{"formula": "reaction NiCp(NO)* → Ni(Cp)* + NO* on Ni/Si-terminated NiSi(111) precovered with 4.3 I per nm²", "case": "1.16 nm² cell", "xc": "r²SCAN+rVV10//rev-vdW-DF2", "remark": "the same calculation in rev-vdW-DF2 missed its lab check on clean surfaces' barriers; the layer rearranges into a higher form than its reference, and a lower one may exist; a lower path, on which other bonds change too, may exist", "intrinsic activation energy of the surface step, from the adsorbed reactant [eV]": 0.53, "transition-state energy referenced to the vapour-phase reactant [eV]": -1.87, "change in apparent activation energy relative to the clean surface, both measured from the gas phase [eV]": 1.04}
{"formula": "SiClF2* → SiF2* + Cl* on Si-terminated ZrSi2(021) (c < a < b)", "xc": "optB88-vdW//rev-vdW-DF2", "remark": "the same calculation in rev-vdW-DF2 missed its lab check", "intrinsic activation energy of the surface step, from the adsorbed reactant [eV]": 0.57}
{"formula": "Mo(CH2CHCHCH2)2* → Mo(CH2CHCHCH2)(CH2CHCCH2)* + H* on Mo(110)", "xc": "rev-vdW-DF2", "remark": "this method missed its lab check", "intrinsic activation energy of the surface step, from the adsorbed reactant [eV]": 0.59}
{"formula": "the reaction Al(C2H5)3* → Al(C2H5)2* + C2H5* on Al-terminated θ-CuAl2(001) precovered with 2.2 Me-amd per nm²", "case": "1.83 nm² cell, Me-amd: N,N'-dimethylacetamidinate", "xc": "RPBE//rev-vdW-DF2", "remark": "the surface itself rearranges; the layer has a lower arrangement that the search missed; the barrier may be too high, as the path starts above the reactants' lowest state; the saddle has no imaginary mode on a rigid slab; the layer rearranges into a higher form than its reference, and a lower one may exist; the reactant is unbound in this method, so this means little", "intrinsic activation energy of the surface step, from the adsorbed reactant [eV]": 1.16}
{"formula": "the reaction Si2Cl6* → SiCl2SiCl3* + Cl* on Co/Si-terminated CoSi(100) precovered with 1.9 (EtCp) per nm²", "case": "1.56 nm² cell", "xc": "optB88-vdW//rev-vdW-DF2", "remark": "the same calculation in rev-vdW-DF2 missed its lab check on clean surfaces' barriers", "intrinsic activation energy of the surface step, from the adsorbed reactant [eV]": 0.05, "transition-state energy referenced to the vapour-phase reactant [eV]": -1.63}
{"formula": "elementary step IrF* → Ir* + F* on Ir(111) in the presence of 23.3 preadsorbed B* per nm²", "case": "1.03 nm² cell", "xc": "optB88-vdW//rev-vdW-DF2", "remark": "the same calculation in rev-vdW-DF2 missed its lab check on clean surfaces' barriers; the surface itself rearranges; the search may have missed a lower arrangement of the layer", "intrinsic activation energy of the surface step, from the adsorbed reactant [eV]": 1.15, "transition-state energy relative to the separately adsorbed products [eV]": 2.26, "change in apparent activation energy relative to the clean surface, both measured from the gas phase [eV]": -1.35}
{"formula": "breakdown of CF3C(O)CC(CF)O already adsorbed on rhodium (100) into CF3C(O)CCO* and CF*", "xc": "rev-vdW-DF2", "remark": "this method missed its lab check", "intrinsic activation energy of the surface step, from the adsorbed reactant [eV]": 0.87}
{"formula": "dissociation of adsorbed Si3H8 into adsorbed SiH3SiH2SiH2 and adsorbed H on the Si-terminated (011) surface of MnP-type RhSi (b < a < c setting) precovered with 10.1 F per nm²", "case": "1.58 nm² cell", "xc": "optB88-vdW//rev-vdW-DF2", "remark": "the same calculation in rev-vdW-DF2 missed its lab check on clean surfaces' barriers; the surface itself rearranges; the layer rearranges into a lower form than its reference; the layer has a lower arrangement that the search missed; counts from the reactant's rearranged layer; may include a further rebuilding of the surface; a lower path, on which other bonds change too, may exist; the barrier may be too low, as DFT didn't follow the whole path; DFT didn't follow the whole path", "intrinsic activation energy of the surface step, from the adsorbed reactant [eV]": 0.34}